Simulation summary

| formula | symmetry | case | method | result |
|---|---|---|---|---|
| HfCoNiGa | F-43m, #216 | - | DFT-r2SCAN | unscreened intraband plasma energy 3.50 eV; lowest plasmon excitation energy 16.43 eV; solar absorptance α_s (opaque) 52 %; visible transmittance T_vis at a film thickness of 10 nm 20 %; mean ε2 over 800–2500 nm (interband only, no Drude term) 12 |
| NbPtCuZn | F-43m, #216 | - | DFT-r2SCAN | 4d-projected local density of states at the Fermi level per eV per niobium atom 0.52; 5d-projected local density of states at the Fermi level per eV per platinum atom 0.079; 3d-projected local density of states at the Fermi level per eV per copper atom 0.13; 3d-projected local density of states at the Fermi level per eV per zinc atom 0.003 |
| CO2 (carbon dioxide) | P42/mnm, #136 | - | r2SCAN+rVV10 | Bader volume averaged over C sites 4.4 Å³; Bader volume averaged over O sites 18.0 Å³ |
| C16H28Cu4I4N4O2S2 | P-1, #2 | - | r2SCAN+rVV10 | m*_DOS,h 8.6 m0; valence-band effective DOS at 300 K 6.3e+20 per cm³; valence-band separation E_v1 − E_v2 0.00 eV |
| Mg3CdO4 | Cmmm, #65 | - | r2SCAN+SOC | spin splitting ΔE_VB 0.00 meV; spin-splitting parameter α of the valence band 0.00 eV Å; spin splitting Δ_CB 0.00 meV; CB spin-splitting coefficient α 0.00 eV Å |
| BaIr3Ga2 | P6/mmm | - | DFT-r2SCAN | 5p orbital population per Ba atom (occupied states) 5.9; occupied Ba 5p band center relative to the Fermi level -12.69 eV; 5d orbital population per Ir atom (occupied states) 8.2; occupied Ir 5d band center relative to the Fermi level -2.27 eV; 4s orbital population per Ga atom (occupied states) 1.2; occupied Ga 4s band center relative to the Fermi level -7.19 eV |
| Ir2HfAl | P4/mmm, #123 | - | DFT-r2SCAN | Fermi-level DOS including spin-orbit effects 0.34 per eV per atom; cohesive energy per atom with spin-orbit coupling (SOC) 6.61 eV per atom |
| BaZnGa3 | I-4m2, #119 | - | DFT-r2SCAN | interband ε_2 at 0.5 eV 69; interband ε_2 at 0.75 eV 26; interband ε_2 at 1 eV 15; interband ε_2 at 1.25 eV 15; interband ε_2 at 1.5 eV 18; interband ε_2 at 2 eV 26 |
| MgTi8S16 | P-3m1 | - | r2SCAN+rVV10 | interband ε_2 at 0.5 eV 0.56; interband ε_2 at 0.75 eV 0.38; interband ε_2 at 1 eV 6.9; interband ε_2 at 1.25 eV 7.1; interband ε_2 at 1.5 eV 9.2; interband ε_2 at 2 eV 12 |
| chlorosodalite (Na4Al3Si3O12Cl) | - | - | r2SCAN+SOC | spin splitting ΔE_VB 0.00 meV; spin splitting Δ_CB 0.00 meV |
| MgInGa | Amm2 | - | DFT-r2SCAN | width of the hyperbolic frequency range 0.00 eV; mean ε2 over 800–2500 nm (interband only, no Drude term) 73 |
| C16H10CrO6S | P21/m, #11 | - | r2SCAN+rVV10 | 3d orbital population per Cr atom (occupied states) 5.4; mean energy of the filled chromium 3d states measured from the valence band edge -1.75 eV; 1s orbital population per H atom (occupied states) 0.7; mean energy of the filled hydrogen 1s states measured from the valence band edge -5.64 eV; 2p orbital population per C atom (occupied states) 2.6; mean energy of the filled carbon 2p states measured from the valence band edge -5.13 eV |
| RhGeO4 | I41md, #109 | - | DFT-r2SCAN | average volume per atom 9.9 A^3/atom |
| Sc5P4Se | I4/m | - | DFT-r2SCAN | intensity reflection coefficient at 450 nm 38 %; intensity reflection coefficient at 550 nm 38 %; intensity reflection coefficient at 633 nm 36 %; intensity reflection coefficient at 650 nm 36 % |
| EuMnOsP2 | I-4m2 | - | DFT-r2SCAN | occupied Os 5d band center relative to the Fermi level -3.55 eV; 3p orbital population per P atom (occupied states) 3.6; occupied P 3p band center relative to the Fermi level -4.71 eV |
| C24H37AuCl4O10 | P-1 | - | r2SCAN+rVV10 | shortest H–O bond length 0.98 Å; shortest H–C bond length 1.08 Å; shortest C–O bond length 1.36 Å; shortest Au–Cl bond length 2.29 Å |
| CsCeSiSe4 | P212121, #19 | - | r2SCAN+rVV10 | valence-band separation E_v1 − E_v2 within the VBM spin channel 0.00 eV; energy separation between the spin-up and spin-down valence-band maxima 1.08 eV |
| Y2PdAg | Fm-3m, #225 | - | DFT-r2SCAN | unscreened intraband plasma energy 5.53 eV; lowest plasmon excitation energy 10.97 eV; −Re(ε)/Im(ε) at a wavelength of 633 nm 0.42; solar absorptance α_s (opaque) 38 %; visible transmittance T_vis at a film thickness of 10 nm 53 %; mean ε2 over 800–2500 nm (interband only, no Drude term) 14 |
| Gd3BiO7 | Cmcm, #63 | 155Gd Mössbauer spectrum | DFT-r2SCAN | average isomer shift relative to the SmPd3 source 0.55 mm/s |
| RbCeAuSe3 | Cmcm, #63 | - | r2SCAN+rVV10 | electron DOS effective mass 34 m0; CB effective density of states at 300 K 4.9e+21 per cm³; gap to the next-higher conduction band 0.00 eV; effective hole mass 1.3 m0; m*_DOS,h 3.1 m0; valence-band effective DOS at 300 K 1.3e+20 per cm³ |
| Y2Ni3RhGe4 | P-4m2, #115 | - | DFT-r2SCAN | Bader volume averaged over Y sites 15.0 Å³; Bader volume averaged over Ni sites 14.5 Å³; Bader volume averaged over Rh sites 19.2 Å³; Bader volume averaged over Ge sites 17.1 Å³ |
| Ba2Y2Zn8O13 | Cm, #8 | - | DFT-HSE06 | calculated bandgap 3.21 eV |
| Sc2(SO3)3 | P63/m | - | DFT-r2SCAN | elastic shear modulus 12.8 GPa; Young's modulus 31.0 GPa; negative ratio of transverse to axial strain 0.21; ρ 2.56 g/cm3; hydrostatic bulk modulus 14.1 GPa; A^U 5.6 |
| ScHfAl2 | Cmmm, #65 | - | DFT-r2SCAN | Hf quadrupolar coupling magnitude 865 MHz; highest ν_NQR(Hf) 183 MHz; V_zz(Al) -2.52 ×10²¹ V/m²; Al-site field-gradient asymmetry parameter 0.10; Al quadrupolar coupling magnitude 8.94 MHz; highest ν_NQR(Al) 2.68 MHz |
| Bi2MgTiO6 (bismuth magnesium titanate) | P21/c, #14 | - | r2SCAN shifted to the HSE06 gap | static index of refraction (electronic only) 2.47; ion-clamped dielectric constant 6.10; real refractive index (589 nm) 2.59; static electronic birefringence 0.050; refractive-index anisotropy at 589 nm 0.058; Abbe no. 17 |
| NaCo2CrF8 | Cmmm | - | r2SCAN+U | calculated minimum direct band gap 3.05 eV |
| Y5MgZn6 | Immm, #71 | - | DFT-r2SCAN | interband ε_2 at 0.5 eV 80; interband ε_2 at 0.75 eV 38; interband ε_2 at 1 eV 21; interband ε_2 at 1.25 eV 17; interband ε_2 at 1.5 eV 16; interband ε_2 at 2 eV 18 |
| Rb2B4O5(OH)4·H2O | P-1, #2 | - | r2SCAN shifted to the HSE06 gap | E_onset (direct absorption, α = 1/μm) 7.42 eV; calculated absorption onset energy minus bandgap 0.47 eV; E_onset (direct absorption, α = 10/μm) 9.01 eV; 589 nm absorption coefficient due to k-conserving transitions 0.00 per μm; limiting efficiency of a 0.5-micrometre-thick solar cell based on the direct absorption spectrum 0.0 % |
| Mg3MnBr8 | R-3m, #166 | - | r2SCAN+U+rVV10 | ratio of bulk to shear moduli (K/G) 1.78; longitudinal wave velocity 3.07 km/s; transverse sound velocity 1.74 km/s; average elastic wave velocity v_m 1.94 km/s; Debye temp. 193 K; κ_min 0.41 W m⁻¹ K⁻¹ |
| La2PtAu | Amm2 | - | DFT-r2SCAN | plasma frequency 4.66 eV; Fermi velocity v_F (rms) 5.24 ×10⁵ m/s; ρ·λ 12.4 ×10⁻¹⁶ Ω m²; minimum plasma energy ħω_p 4.33 eV; largest principal value of ω_p 5.12 eV; ρ_0λ along the best axis 10.6 ×10⁻¹⁶ Ω m² |
| RhPtBi2 | P-3m1, #164 | - | DFT-r2SCAN | 4d-projected local density of states at the Fermi level per eV per rhodium atom 0.61; 5d-projected local density of states at the Fermi level per eV per platinum atom 0.34; 6s-projected local density of states at the Fermi level per eV per bismuth atom 0.079; 6p-projected local density of states at the Fermi level per eV per bismuth atom 0.39 |
| RbBe2UCl8 | R-3, #148 | - | r2SCAN+U | Bader volume averaged over Rb sites 29.9 Å³; Bader volume averaged over Be sites 1.8 Å³; Bader volume averaged over U sites 22.1 Å³; Bader volume averaged over Cl sites 32.5 Å³ |